Simulation summary

crystal; symmetry; system; functional; r2SCAN Boltzmann-transport lattice thermal conductivity κ_l along the best-conducting direction at room temperature [W m-1 K-1]; r2SCAN-BTE orientationally averaged lattice thermal conductivity at room temperature in the isotopically pure limit [W m-1 K-1]; Γ_4ph/Γ_total of heat-carrying phonons at room temperature (r2SCAN, BTE) [%]; Λ_50 at room temperature (phonon BTE, r2SCAN) [nm]; κ_lat along the a axis at room temperature from the phonon Boltzmann equation in r2SCAN [W m-1 K-1]; phonon thermal conductivity along b at room temperature from r²SCAN Boltzmann transport calculations [W m-1 K-1]
AlYSi2O4N2; C2/c, no. 15; temperature: 300; r²SCAN; 13.51; 10.93; 3.2; 54.7; 10.33; 9.57
Nb3CuO8; Ibam, no. 72; temperature: 300; r²SCAN; 3.66; 3.13; 10.5; 3.2; 3.66; 3.20